First-principles data

At the PBEsol ΔSCF on r²SCAN+rVV10 geometries level, a surface Mo atom (bonded to 10 Mo, and to Ti and I of the adsorbate; level with the adsorbate-free surface's top heavy atom; one of 4 alike) beside reacted TiI4 (split into I3Ti (on Mo) and I (on Mo)) on clean Mo(110) (surface coverage 0.89 nm⁻²) (remark: its lab check passed, but had no case like this; other products may be lower) shows a core-level Mo 3d5/2 binding energy (from the Fermi level, calibrated to one measured line) of 227.57 eV and a core-level Mo 3d5/2 binding-energy shift (relative to the substrate's own line) of -0.33 eV. At the harmonic transition-state theory on rev-vdW-DF2 level, the cleavage of adsorbed SiH4 to adsorbed SiH3 plus adsorbed H on Ru/Si-terminated CsCl-type RuSi(110) precovered to 2.1 tmm per nm² (0.97 nm² cell, tmm: trimethylenemethane) (remark: this method missed its lab check on clean surfaces' barriers; it may split as it lands) shows a log10 of the forward rate constant in s⁻¹ (200 °C) of 10.4, a log10 of the forward rate constant in s⁻¹ (300 °C) of 10.9 and a log10 of the forward rate constant in s⁻¹ (400 °C) of 11.3. According to HSE06 + transition-state theory with r²SCAN prefactors, interstitial H in amorphous InGaZnO4 (168-atom sample no. 7) (remark: a learned potential made the glass; the activation energy is too high, to judge by measurements) has a log10 of the defect's diffusivity in cm²/s (charge +1, at 100 °C) of -16.1, a log10 of the defect's diffusivity in cm²/s (charge +1, at 200 °C) of -13.2, a log10 of the defect's diffusivity in cm²/s (charge +1, at 300 °C) of -11.3 and a log10 of the defect's diffusivity in cm²/s (charge +1, at 400 °C) of -9.9. According to HSE06 on r²SCAN geometries, an O atom (bonded to 3 Ga; 3.49 Å from the defect) at interstitial H (charge +1; as a hydroxyl; nearest metals Ga at 2.4 Å, Ga at 2.5 Å, Ga at 2.8 Å, Ga at 3.0 Å and Ga at 3.1 Å) in amorphous form of Ga2O3 (remark: such values missed their lab check; a learned potential made the glass; includes a lasting rearrangement of the glass) has a quadrupole coupling C_Q of ¹⁷O of 4.60 MHz. At the harmonic transition-state theory on optB88-vdW//rev-vdW-DF2 level, the reaction Ni(Me-amd)2* + H* → Ni(Me-amd)* + HMe-amd* on Ni/Si-terminated NiSi(010) (axes b < a < c) (HMe-amd: N,N'-dimethylacetamidine, Me-amd: N,N'-dimethylacetamidinate) (remark: the same calculation in rev-vdW-DF2 missed its lab check on barriers; the surface itself rearranges; only an estimate, as no saddle converged) shows a log10 of the forward rate constant in s⁻¹ (200 °C, per site at unit coverages) of 4.2, a log10 of the forward rate constant in s⁻¹ (300 °C, per site at unit coverages) of 5.8, a log10 of the forward rate constant in s⁻¹ (400 °C, per site at unit coverages) of 7.0 and a log10 of the backward rate constant in s⁻¹ (300 °C, per site at unit coverages) of 1.5. At the LAK on r²SCAN geometries level, a Ga atom (bonded to 4 O; 3.06 Å from the defect) at interstitial H (charge +1; as a hydroxyl; nearest metals Zn at 2.4 Å, Zn at 2.4 Å, Zn at 2.5 Å, In at 2.7 Å and Zn at 2.8 Å) in amorphous 1:1:2 indium-gallium-zinc oxide (remark: such values missed their lab check; a learned potential made the glass; includes a lasting rearrangement of the glass) shows a quadrupole coupling C_Q of ⁷¹Ga of 14.6 MHz. At the transition-state theory with Eckart tunneling on PW6B95-D3(BJ)//ωB97X-D3(BJ) level, the gas-phase abstraction Al(CH3CH(CH3)O)(CH3)2 + O → Al(CH3CH(CH3)O)(CH2)(CH3) + OH (remark: in ωB97M-V at 300 °C it's limited by collisions, so only an upper bound; overstated, as the saddle lies below the reactants; the pair may be trapped as a complex) shows a log10 of the rate constant in cm³ molecule⁻¹ s⁻¹ (100 °C, high-pressure limit) of -9.2, a log10 of the rate constant in cm³ molecule⁻¹ s⁻¹ (200 °C, high-pressure limit) of -9.2, a log10 of the rate constant in cm³ molecule⁻¹ s⁻¹ (300 °C, high-pressure limit) of -9.1 and a log10 of the rate constant in cm³ molecule⁻¹ s⁻¹ (400 °C, high-pressure limit) of -9.1. According to HSE06 ΔSCF on r²SCAN+rVV10 geometries, a surface Si atom (bonded to 3 O and F, and to N of the adsorbate; 0.9 Å below the adsorbate-free surface's top heavy atom) beside intact adsorbed Mo(NtBu)2(NMe2)2 on a-SiO2 with F coverage of 4.1 nm⁻² (surface coverage 0.69 nm⁻²) (remark: its lab check passed, but had no case like this; one small patch, and a learned potential made the glass; the surface is metastable, as it has a lower form) has a core-level Si 2p3/2 binding energy (from the vacuum level of the adsorbate-free surface, calibrated to one measured line) of 109.27 eV and a core-level Si 2p3/2 binding-energy shift (relative to the substrate's own line) of -0.29 eV. According to r²SCAN ΔSCF on r²SCAN+rVV10 geometries, an F atom (bonded to Hf of the surface) of reacted XeF2 (split into Xe (with no bond to the surface) and 2 × F (on Hf)) on a-HfO2 with F coverage of 6.7 nm⁻² (surface coverage 0.84 nm⁻²) (remark: not checked against measurements; one small patch, and a learned potential made the glass; the surface is metastable, as it has a lower form; other products may be lower) has a core-level F 1s binding-energy shift (relative to F bonded to Xe in gaseous XeF2) of -2.04 eV, an initial-state part of the F 1s shift (relative to F bonded to Xe in gaseous XeF2) of -1.15 eV and a final-state (screening) part of the F 1s shift (relative to F bonded to Xe in gaseous XeF2) of -0.89 eV. At the rev-vdW-DF2 level, the ZrS2 monolayer supported on a polar α-In2Se3-like Ga2Se3 monolayer ((1×1) on (1×1), polar sheet strained to be commensurate, on flipping its out-of-plane polarisation from away to towards ZrS2) (remark: not checked against measurements; rough, as the gap is nearly or fully closed; sensitive to the choice of valence shells) shows a change in energy of -1.06 meV/Å². At the RPBE on rescaled r²SCAN geometries level, iodine trapped by the rhodium vacancy in cubic RhAl (Pm-3m) (I coordination: 8 Al + 6 Rh, vacancy E_f included, I ref.: HI with H2 evolved, Rh ref.: pure element) (remark: not checked against measurements) shows a solution energy (without zero-point energy) of 7.50 eV and a solution energy (with zero-point energy from r2SCAN) of 7.52 eV. According to r²SCAN, defect complex V_O + 2 H near the heterointerface of an amorphous Al2O3 film on amorphous SiO2 (1.7 angstroms inside the SiO2 (amorphous) from interface 1) (remark: one site in one model; the same calculation in HSE06 missed its lab check) has a transition level above valence band of amorphous Al2O3 (+2/0) of 2.79 eV. According to DD-RSH-CAM, an interstitial silver atom (Ag_i) in cubic In4AsP3 (P-43m) (alloy with ordered site occupancies) (remark: a lower state may be missing; this method missed its lab check) has a highest stable charge of 1 e and a lowest stable charge of 0.00 e. According to r²SCAN, an O atom (bonded to 3 In and 1 Ga; to 3 In without the defect; 3.62 Å from the defect) at interstitial H (charge +1; as a hydroxyl; nearest metals Ga at 2.3 Å, Ga at 2.6 Å, In at 2.7 Å, Zn at 3.2 Å and In at 3.2 Å) in amorphous In-Ga-Zn oxide (In:Ga:Zn = 4:1:1) (remark: not checked against measurements; a learned potential made the glass; without the cell's charged background, about 0.2 eV higher per unit of positive charge; with the core hole its sign may differ) has an initial-state O 1s binding-energy shift (relative to its element's mean in the defect-free film) of 0.48 eV and an initial-state O 1s binding-energy shift (relative to the same atom without the defect) of 0.83 eV. According to LAK on r²SCAN geometries, an O atom (bonded to 1 In and 3 Zn; 2.76 Å from the defect) at interstitial H (charge +1; as a hydroxyl; nearest metals Zn at 2.4 Å, Zn at 2.4 Å, Zn at 2.5 Å, In at 2.8 Å and Ga at 2.8 Å) in amorphous 1:3:6 indium-gallium-zinc oxide (remark: such values missed their lab check; a learned potential made the glass; includes a lasting rearrangement of the glass) has a quadrupole coupling C_Q of ¹⁷O of -2.11 MHz. According to ωB97M-V/C-PCM//B3LYP-D4, aqueous-phase Si-N cleavage by HF + H3PO4 in Si(NH2)3-NHSiH3 (SiN cluster model) (reactants plus 3 explicit H2O, preformed etchant complex conc. 1 M, associative mechanism, alt. to lowest path found) (remark: this method missed its lab check; the vibrations don't confirm a saddle; ωB97M-V's Si-N barriers are far below those from measured etch rates) has a Gibbs energy barrier at 25 °C (largest rise from the reactants or any minimum reached first) of 66.1 kJ/mol.